Calculated properties

When the reaction Ru(tmm)(CO)3* → Ru(CH2C(CH)CH2)(CO)3* + H* on Ru(0001) precovered with 7.5 CO per nm² (1.59 nm² cell, tmm: trimethylenemethane) is calculated with optB88-vdW//rev-vdW-DF2 (remark: the same calculation in rev-vdW-DF2 missed its lab check on clean surfaces' barriers), the ETS − EIS, with the adsorbed reactant as initial state is 0.49 eV, the transition-state level on the energy profile, with the gas-phase reactant as zero is -1.84 eV and the ΔETS relative to the clean surface (gas-phase reference for both) is 0.89 eV.

When a gain peak (mostly the scissor of BH2 bonded to Ge) in the infrared difference spectrum (after less before, reacting groups only, field normal to the surface, 20 cm-1 line width) of the step BH3(g) → BH2* + H* (at two bonded surface atoms (bare Ge and bare Ge)) on otherwise H-covered Ge(110) (1.4 nm² cell) is calculated with r2SCAN+rVV10 (remark: the product may have lower forms), the ν̃_harm is 1117 cm^-1.

We ran DFT-r2SCAN on an O atom (bonded to 1 Ga and 2 Zn; 2.97 Å from the defect) at an O vacancy holding two H (charge +2; as one H on metal and a hydroxyl; the missing O was bonded to 4 Zn; nearest metals Zn at 1.8 Å, Zn at 2.1 Å, Zn at 2.7 Å, Zn at 2.9 Å and Ga at 3.5 Å) in amorphous 1:3:6 indium-gallium-zinc oxide (remark: such values missed their lab check; a learned potential made the glass) and found that its electric quadrupole coupling constant C_Q of the O-17 nucleus is 4.04 MHz and its quadrupole asymmetry parameter η is 0.13.

We ran PBEsol ΔSCF on r2SCAN geometries on a complex of substitutional Nb on the W site and the H interstitial (Nb_W–H_i) in 2H-tungsten(IV) selenide (2H polytype, at the measured lattice, charge 0, atom: W with 1 H at 1.89 Å and 6 Se at 2.52 to 2.56 Å, 1.9 Å from the defect) (remark: such values missed their lab check, which had only other elements) and found that its binding-energy shift of the W 4f photoemission peak from its position in the defect-free material is 0.29 eV.

We ran LAK on r2SCAN geometries on an O atom (bonded to 1 Ga and 2 Zn; to 1 Ga and 3 Zn without the defect; 3.69 Å from the defect) at interstitial H (charge +1; as a hydroxyl; nearest metals Ga at 2.4 Å, In at 2.6 Å, Ga at 2.7 Å, Zn at 2.9 Å and Ga at 3.2 Å) in amorphous In-Ga-Zn oxide (In:Ga:Zn = 1:3:2) (remark: such values missed their lab check; a learned potential made the glass) and found that its electric quadrupole coupling constant C_Q of the O-17 nucleus is 3.92 MHz.

When the etch reaction CuCl2(s) + 2 CNCH3(g) → CuCl2(CNCH3)2(g) of bulk solid CuCl2 in C2/m is calculated with HSE06-D3(BJ)//r2SCAN+rVV10 (remark: only r2SCAN+rVV10 has a lab check's verdict), the overall reaction energy per removed atom is 0.07 eV.

We ran binary-encounter-Bethe (BEB) theory on G0W0 levels//ωB97X-D3(BJ) on gaseous RhOI (name: iodooxorhodium) (remark: not checked against measurements) and found that its maximum of the total ionization cross section σ_ion(E) for electron collisions is 12.5 Å² and its electron kinetic energy at the ionisation cross-section peak (E_peak) is 70 eV.

We ran rev-vdW-DF2 on the reaction Hf(CH3O)(MeCp)2(CH3)(NH)* → Hf(CH3O)(MeCp)2(NH)* + CH3* on Hf/N-terminated HfN(100) (remark: this method missed its lab check) and found that its ETS − EIS, with the adsorbed reactant as initial state is 0.39 eV.

We ran DFT-HSE06 on N on O's site near the interface of amorphous HfO2 on amorphous InGaZn4O7 (2.9 Å into the amorphous InGaZn4O7 from interface 2, at a site bonded to 1 Ga + 3 Zn) (remark: one site in one model; includes a wider rearrangement of the stack; not converged with the cell's size; its depth differs with its charge; this method missed its lab check) and found that its effective correlation energy U (negative for negative-U behavior), charge state +4 is 1.03 eV, its effective correlation energy U (negative for negative-U behavior), charge state +3 is 0.51 eV, its effective correlation energy U (negative for negative-U behavior), charge state +2 is -0.52 eV, its effective correlation energy U (negative for negative-U behavior), charge state +1 is 0.28 eV and its effective correlation energy U (negative for negative-U behavior), charge state 0 is -0.58 eV.

We ran DFT-r2SCAN on a Ga atom (bonded to 4 O at 1.79 to 1.88 Å) in amorphous Ga-Zn-O with Ga:Zn = 1:1 (defect-free, quenched sample 6) (remark: such values missed their lab check; a learned potential made the glass) and found that its C_Q(⁷¹Ga) is -19.6 MHz and its quadrupole asymmetry parameter η is 0.70.

We ran HSE06 ΔSCF on a Si atom (bonded to 4 O at 1.59 to 1.72 Å; 3.8 Å from the defect's centre; 1.7 Å into the amorphous SiO2 from the interface) at an O vacancy with added H (charge +3; 0.9 Å into the amorphous HfO2 from the interface) in a stack of amorphous SiO2 capped with amorphous HfO2 (remark: atoms' shifts narrowly missed their lab check; one small model of the interface; includes a wider rearrangement of the stack; atoms move off their sites; the passivant doesn't stay bonded at the defect; the frozen core made Si's shifts 12% too large in test molecules) and found that its Si 2p core-electron binding energy shift (ΔCEBE), zeroed at the interior average of the amorphous SiO2 film without the defect is 1.46 eV.

We ran DFT-r2SCAN on Mo in solid solution in trigonal divanadium nitride in P-31m (rich limits set by the pure elements or spontaneous vacancies, ignoring other compounds) (remark: not checked against measurements) and found that its activation energy for interstitial diffusion at equilibrium under V-rich conditions, referenced to the most stable site is 6.43 eV and its activation energy for interstitial diffusion at equilibrium under N-rich conditions, referenced to the most stable site is 8.07 eV.

When a C atom (in CH3; bonded to 3 H, and to Cu of the surface) of the adsorbed product of the step AlMe* → Al* + Me* (earlier: AlMe3 monomer dissociates at its bond to Me, then the fragment gives Me to the face) on bare Cu(111) (coverage 1.14 per nm²) is calculated with r2SCAN on r2SCAN+rVV10 geometries (remark: the product may have lower forms), the ground-state QTAIM charge of C is -0.30 e, the net Bader charge of the core-ionized carbon atom, core-hole charge included is -1.15 e and the increase in the adsorbate's Bader electron population with the core hole (an overestimate of the charge transfer) is 0.73.

When Ni in place of one Ti atom 2.2 Å below the Ti(0001) surface is calculated with rev-vdW-DF2 (remark: this method missed its lab check on pure metals; magnetic, but relaxed without spin), the formation energy of substitutional Ni with respect to elemental solid Ti and ferromagnetic bulk Ni is -0.27 eV and the energy of segregation from the corresponding site 4.5 Å deep to this site (negative if favorable) is 0.00 eV.

When the second transition state in the aqueous cleavage of the Al-N bond of AlF2(H2O)-NHAl(OH)2(H2O) (a cluster model of AlN) by H2O2 (keeping its O-O bond) (3 further explicit waters, etchant at 1 mol/L, a path on which the metal first binds the new group; at this point: Al-N breaks and H transfer) is calculated with ωB97M-V/SMD//B3LYP-D4, the bond order (Wiberg) of the Al–N linkage to the departing fragment is 0.05, the IAO charge on the central Al atom is 1.54 e and the IAO charge on the leaving N is -1.10 e.

We ran G₀W₀@r2SCAN + r2SCAN relaxation energies on interstitial Pt in rutile GeO2 in P42/mnm (remark: a lower state may be missing; spin-orbit coupling matters here, and is left out; less sure for a partly filled d or f shell; a charge may not be stable; the host's gap may be too narrow; not converged with the cell's size; not checked against measurements) and found that its (2+/1+) CTL above the VBM is 3.39 eV and its (1+/0) CTL above the VBM is 3.12 eV.